DFT results

DFT-r2SCAN run on monoclinic HfO2 (P21/c), Si on Hf's site, charge -1, C1 symmetry finished: ⟨d(Si–O)⟩ over 3 O neighbors of the defect Si = 1.680 Å, net μ_spin = 1 μ_B